When Ac2Cu2O2SeS in Imma is calculated with DFT (PBEsol), the energy of formation is -2.07 eV per atom.

When a (100)-oriented surface of CaNiGe in P4/nmm (10.3 Å thick film) is calculated with DFT-LDA, the work function is 3.53 eV.

We ran PET-OMat-S (machine-learned potential) on the (100) surface of NaCaClBr2 in Cmcm (6.2 Å film) and found that its surface energy is 0.27 J/m².

When a (100)-oriented surface of ordered Si1.5Ge0.5C in Pmn21 (7.8 Å thick film) is calculated with DFT (r2SCAN), the surface energy is 1.67 J/m².

When AuAlS2 in C2/m is calculated with DFT (PBEsol), the calculated band gap is 1.43 eV.

When Ca3MgMo4O16 in C2 is calculated with hybrid DFT (HSE06) (remark: doubtful: it includes the strain energy of another functional's geometry), the energy of mixing from MgMoO4 and CaMoO4 in the P2/c structure is 35.82 meV/atom.

When P substituting for O in Ba2SnTiO6 in Fm-3m (4.17% P) is calculated with DFT (PBEsol), the net spin moment of the cell is 1 μB and the largest spin moment on one atom is 0.309 μB.

We ran PET-OMAD-S (machine-learned potential) on a Ge-for-Tl substitution in Sr2TlSbO6 in R-3 (1 of 4 replaced) and found that its substitution energy is -2.38 eV.

We ran DFT (r2SCAN) on Pd4Ni in I4/m and found that its net moment is 0.49 μB per atom.

When Ru2IrCo in P-6m2 is calculated with DFT-LDA, the density of states within about 0.4 eV of the Fermi level is 1.086 states/eV per atom, the spin polarisation near the Fermi level is 0.55 % and the largest spin moment on one atom is 0.970 μB.

We ran PBEsol+DMFT on Pr2Ni2O3N in Fmmm (remark: 4f levels left out) and found that its calculated band gap is 0.00 eV.

We ran PET-MAD-S 1.6 (machine-learned potential) on VCd3Ga3 in R-3m and found that its bulk modulus is 80 GPa.

When a neutral Zn-on-Mg antisite (site 1 of 3) in Mg7Zn in P-6m2 (48-atom cell, Zn-rich) is calculated with DFT-LDA (remark: doubtful: it includes the strain energy of another functional's geometry), the defect formation energy is 0.35 eV.

We ran hybrid DFT (HSE06) on ordered AlAs0.6Sb0.4 in R3m and found that its lattice constant a is 4.155 Å, its lattice constant c is 51.00 Å, its density is 3.942 g/cm³, its mean distance to the nearest neighbour is 2.502 Å and its shortest distance between two atoms is 2.464 Å.

When ordered Hf0.5Zr1.5Au in P4mm is calculated with DFT (PBEsol), the energy of formation is -0.44 eV per atom.

When the (101) surface of Hf5SnSb2 in I4/mcm (10.0 Å film) is calculated with DFT (r2SCAN), the density of states within about 0.2 eV of the Fermi level is 0.729 states/eV per atom.